When the intrinsic stacking fault on (111) in Pb in Fm-3m is calculated with RPBE on r²SCAN geometries, the fault energy is 47.0 mJ/m².
When O trapped at a vacancy of Sc in Al₃Sc (scandium trialuminide) in Pm-3m, cubic (vacancy creation plus O insertion beside 3 Al, H₂O dissociating to supply O and give off H₂, removed Sc at the pure element's chemical potential) is calculated with r²SCAN (remark: not checked against measurements), the solution energy (without zero-point energy) is 1.66 eV and the solution energy (with zero-point energy) is 1.44 eV.
When L10 PdCd is calculated with RPBE + Boltzmann transport with electron-phonon scattering (remark: the same calculation in r2SCAN missed its lab check), the phonon-limited resistivity at 295 K (along a) is 5.01 μΩ cm, the phonon-limited resistivity at 295 K (along c) is 2.51 μΩ cm, the phonon-limited resistivity at 295 K (from the conductivity's mean over directions) is 3.76 μΩ cm and the electron mean free path at 295 K, as ρλ over the phonon-limited resistivity is 32.1 nm.
We ran HSE on an O vacancy adjacent to substitutional F on the O site in beta-gallium oxide (in the energetically most favorable arrangement on its migration route) (remark: the pair may not be bound; a rival form or path lies close; not checked against measurements) and found that its relaxation volume (charge +3, Fermi level at the valence band top) is 7.8 Å³ and its relaxation volume (charge +3, Fermi level at the conduction band bottom) is 30.0 Å³.
When the band of the symmetric Si-H stretch of SiH3 bonded to Si (one mode per cell) at the reacting site after the step SiH4(g) → SiH3* + H* (at an adatom and the nearest rest atom (bare Si and bare Si)) on clean Si(111)-2×2 with adatoms (in-plane cell area of 1.5 nm²) is calculated with r²SCAN+rVV10 (remark: the product may have lower forms), the mean length of the stretching bonds is 1.487 Å and the Cartesian force constant between the bond's two atoms (along the bond) is 16.5 eV/Å².
When one CO molecule on free-standing graphene with a ten-atom hole (two fused rings) whose 8 rim atoms each carry one H is calculated with RPBE-D3(0) on r²SCAN+rVV10 geometries (remark: r2SCAN+rVV10 missed its lab check on the few such cases measured; partly strain, at r2SCAN+rVV10's lattice constant), the barrier to pass through the sheet from its physisorption well is 0.12 eV.
We ran rev-vdW-DF2//r²SCAN+rVV10 on HfCl4 adsorbed on (2×2) oxygen-covered Ru(0001) surface (¼ ML in threefold hcp sites) (A = 1.01 nm² per cell) (remark: not checked against measurements) and found that its molecular adsorption energy (negative if bound) is -2.29 eV.
We ran r²SCAN + Boltzmann transport with a constant mean free path on BaSn₃ in P6₃/mmc, hexagonal (structure optimized with r2SCAN) (remark: this method missed its lab check; so anisotropic that a polycrystal's value can lie far from the mean) and found that its ordinary weak-field Hall coefficient at 295 K (negative if electron-like) (field along a) is -2.23 ×10⁻¹⁰ m³/C, its ordinary weak-field Hall coefficient at 295 K (negative if electron-like) (field along c) is -12.7 ×10⁻¹⁰ m³/C and its ordinary weak-field Hall coefficient at 295 K (negative if electron-like) (averaged over directions) is -5.72 ×10⁻¹⁰ m³/C.
We ran HSE06 on r²SCAN geometries on an In atom (bonded to 5 O; 3.79 Å from the defect) at an O vacancy (charge 0; the missing O was bonded to 2 In and 1 Ga; nearest metals In at 1.8 Å, In at 2.3 Å, Ga at 2.6 Å, Ga at 3.0 Å and Ga at 3.3 Å) in amorphous InGaZnO_x (In/Ga/Zn molar ratio 3/2/1) (remark: such values missed their lab check, which had only other elements; a learned potential made the glass; it may ionize in a larger cell) and found that its quadrupole coupling C_Q of ¹¹⁵In is -168 MHz.
When bis(tert-butylimido)bis(dimethylamido)molybdenum adsorbed on model native oxide of Cu: Cu₂O(100), bridging OH coverage 5.6 per nm² (A = 1.43 nm² per cell) is calculated with HSE06-D3(BJ)//r²SCAN+rVV10 (remark: not checked against measurements), the molecular adsorption energy (negative if bound) is -1.46 eV.
We ran r²SCAN ΔSCF on r²SCAN+rVV10 geometries on a surface O atom (bonded to 2 Si; 1.6 Å below the surface's top heavy atom; one of 17 alike) of dried non-crystalline SiO₂ with strained, surface-exposed Si and free OH at an areal density of 1.4 nm⁻² (remark: its lab check passed, but had no case like this; one small patch, and a learned potential made the glass; the surface is metastable, as it has a lower form) and found that its core-level O 1s binding energy (from the vacuum level, calibrated to one measured line) is 537.91 eV, its core-level O 1s binding-energy shift (relative to the substrate's own line) is -0.26 eV, its initial-state part of the O 1s shift (relative to the substrate's own line) is 0.00 eV and its final-state (screening) part of the O 1s shift (relative to the substrate's own line) is -0.26 eV.
We ran r²SCAN on substitutional Sn on the Ga site adjacent to substitutional N on the O site in InGaZnO₄ (IGZO) in P2/m, monoclinic (ordered cation arrangement, most stable geometry at each charge q) (remark: the supercell may bias an open shell's anisotropy; not checked against measurements) and found that its slope of the formation energy with tensile biaxial strain in the (001) plane (charge +1, Fermi level at the valence band top) is 0 meV/% and its slope of the formation energy with tensile strain under uniaxial stress along [100] (charge +1, Fermi level at the valence band top) is -6 meV/%.
We ran optB88-vdW//rev-vdW-DF2 on Al(CH3CH(CH3)O)Cl adsorbed on Al-terminated γ-TiAl(110) (remark: the same calculation in rev-vdW-DF2 missed its lab check) and found that its formation energy (against Al(s), CH4(g), H2O(g), HCl(g) and H2(g)) is -1.98 eV.
When a single Ru adatom on Mo(110) under 1.5% of biaxial compression is calculated with r²SCAN+rVV10, the distance to the nearest Mo atom (at the easiest hop's saddle) is 2.32 Å, the height above the clean surface's outermost atom (at the easiest hop's saddle) is 1.82 Å, the Bader charge (at the easiest hop's saddle) is -0.54 e and the magnitude of its Hirshfeld spin moment (at the easiest hop's saddle) is 0.38 μB.
We ran r²SCAN on Mn interstitial migration in WN (tungsten mononitride) in Pm-3m, cubic and found that its Bader charge of Mn (in the lowest state) is 1.42 e, its magnetic moment of Mn (in the lowest state) is 1.96 μB, its relaxation volume (in the lowest state) is 6.8 Å³ and its shortest Mn-N distance (in the lowest state) is 2.00 Å.
We ran GGA-PBEsol on the band of the N-C stretch of CH3 bonded to N (mixed with the N-C stretch of CH2 bonded to C and N; skeletal bend at Hf bonded to five N; the highest in wavenumber of 3 such; one mode per cell) at the reacting site after the step N-H* + Hf(NEtMe)4 → N-Hf(NEtMe)3* + HNEtMe on AlN(10-10), with one NH2 on each top Al and one H on each top N (0.9 nm² cell) (remark: not checked against measurements; the product may have lower forms) and found that its infrared intensity (per cell, field normal to the surface) is 1.9 km/mol.